First-principles data

DFT (PBE) gives MgZnO2 in R-3m, #166 (under biaxial strain of +1% in the (0001) plane) an energy difference ΔE with respect to the unstrained lattice of 1.881 meV per atom and an average in-plane stress (tensile positive) of 3.283 GPa.

MACE-MPA-0 (machine-learned potential) predicts that In4Al4As7Sb in Pm, #6 (under biaxial strain of -0.5% in the (001) plane) has an energy difference ΔE with respect to the unstrained lattice of 0.267 meV per atom and an average in-plane stress (tensile positive) of -0.320 GPa.

MACE-MPA-0 (machine-learned potential) predicts that Hf2TiVN4 in P2/m (-2.4% biaxial strain in the (001) plane) has an energy difference ΔE with respect to the unstrained lattice of 15.31 meV per atom and an average in-plane stress (tensile positive) of -10.05 GPa.

Buckingham (force field) gives titania in Pnma, #62 (biaxially strained by +4.5% in the (010) plane, cell otherwise fixed) (remark: doubtful: it relaxed to a cell whose proportions differ from the given one's by over 8%) an energy difference ΔE with respect to the unstrained lattice of 51.34 meV per atom and an average in-plane stress (tensile positive) of 9.529 GPa.

PET-OMat-S (machine-learned potential) gives Pr3InN in Pm-3m, #221 (under biaxial strain of -1.6% in the (001) plane) an energy difference ΔE with respect to the unstrained lattice of 6.985 meV per atom and an average in-plane stress (tensile positive) of -2.743 GPa.

PET-OMat-S+D3(BJ) (machine-learned potential) predicts that Ba2ZrPbO6 in P4/mmm, #123 (+1% [110] uniaxial strain) has an energy difference ΔE with respect to the unstrained lattice of 0.930 meV per atom and a uniaxial stress (+ tensile, − compressive) of 1.906 GPa.

PET-OMat-S (machine-learned potential) gives WMoN2 in P-3m1, #164 (under biaxial strain of +2.4% in the (0001) plane) an energy difference ΔE with respect to the unstrained lattice of 22.57 meV per atom and an average in-plane stress (tensile positive) of 14.00 GPa.

PET-MAD-S 1.6 (machine-learned potential) gives SrZrPt2Bi2 in R3m, #160 (biaxially strained by +2.25% in the (0001) plane, cell otherwise fixed) an energy difference ΔE with respect to the unstrained lattice of 14.68 meV per atom and an average in-plane stress (tensile positive) of 3.821 GPa.

DFT (PBEsol) gives SnGeO4 in Cmmm, #65 (under biaxial strain of -0.75% in the (001) plane) an energy difference ΔE with respect to the unstrained lattice of 1.473 meV per atom and an average in-plane stress (tensile positive) of -2.563 GPa.

GFN1-xTB (tight binding) predicts that boron nitride in Fmm2, #42 (under biaxial strain of +2.4% in the (010) plane) has an energy difference ΔE with respect to the unstrained lattice of 33.34 meV per atom and an average in-plane stress (tensile positive) of 22.75 GPa.

DFT-LDA gives ScGaAlN3 in Imm2 (+1% biaxial strain in the (001) plane) an energy difference ΔE with respect to the unstrained lattice of 2.935 meV per atom and an average in-plane stress (tensile positive) of 5.447 GPa.

Tersoff (force field) gives Ge3Si in P3m1 (+2.4% biaxial strain in the (0001) plane) an energy difference ΔE with respect to the unstrained lattice of 14.60 meV per atom and an average in-plane stress (tensile positive) of 4.254 GPa.

DFT-LDA predicts that ZrTiS4 in P-3m1, #164 (under biaxial strain of -1.2% in the (0001) plane) has an energy difference ΔE with respect to the unstrained lattice of 3.030 meV per atom and an average in-plane stress (tensile positive) of -2.232 GPa.

PET-OMat-S (machine-learned potential) gives HfWO4 in Pmn21, #31 (under biaxial strain of +1.2% in the (001) plane) (remark: doubtful: it relaxed to a cell whose proportions differ from the given one's by over 8%) an energy difference ΔE with respect to the unstrained lattice of 2.950 meV per atom and an average in-plane stress (tensile positive) of 3.148 GPa.

DFT (PBEsol) predicts that SnGe5N8 in Pm, #6 ([001], [010] shear strain component = +5.4%) has an energy difference ΔE with respect to the unstrained lattice of 6.975 meV per atom and a shearing stress of 3.156 GPa.

DFT (PBE) predicts that disodium oxide in Pnma, #62 (+3% strain along the [100] axis, no transverse cell relaxation) has an energy difference ΔE with respect to the unstrained lattice of 3.268 meV per atom and a uniaxial stress (+ tensile, − compressive) of 2.493 GPa.

DFT-LDA gives stannite Cu2HgSnSe4 in I-42m (+4.5% uniaxial strain along [001]) an energy difference ΔE with respect to the unstrained lattice of 5.653 meV per atom and a uniaxial stress (+ tensile, − compressive) of 1.826 GPa.

MACE-MPA-0 (machine-learned potential) gives PdNi in R-3m, #166 (biaxially strained by +2% in the (0001) plane, cell otherwise fixed) an energy difference ΔE with respect to the unstrained lattice of 12.39 meV per atom and an average in-plane stress (tensile positive) of 6.951 GPa.

Stillinger-Weber (force field) predicts that HgZnSeTe in R3m, #160 (-1% [0001] uniaxial strain) has an energy difference ΔE with respect to the unstrained lattice of 0.603 meV per atom and a uniaxial stress (+ tensile, − compressive) of -0.675 GPa.

DFT (PBEsol) gives GaAlSb2 in P3m1 (-1.5% biaxial strain in the (10-10) plane, other dimensions held) an energy difference ΔE with respect to the unstrained lattice of 5.411 meV per atom and an average in-plane stress (tensile positive) of -2.069 GPa.

PBE+D3(BJ) predicts that GaAlPSb in P3m1, #156 (under biaxial strain of +1% in the (0001) plane) has an energy difference ΔE with respect to the unstrained lattice of 2.016 meV per atom and an average in-plane stress (tensile positive) of 1.312 GPa.

PET-OMAD-S (machine-learned potential) gives W2MoO9 in Cmmm, #65 ([010], [100] shear strain component = +1.12%) an energy difference ΔE with respect to the unstrained lattice of 0.819 meV per atom and a shearing stress of 1.544 GPa.

PET-OMAD-S (machine-learned potential) gives Zn2AsBr in R3m (+0.75% uniaxial strain along [11-20]) an energy difference ΔE with respect to the unstrained lattice of 0.328 meV per atom and a uniaxial stress (+ tensile, − compressive) of 0.527 GPa.

DFT (PBEsol) gives CdZn2S2Se in I-4m2, #119 (-1% [100] uniaxial strain) an energy difference ΔE with respect to the unstrained lattice of 0.544 meV per atom and a uniaxial stress (+ tensile, − compressive) of -0.745 GPa.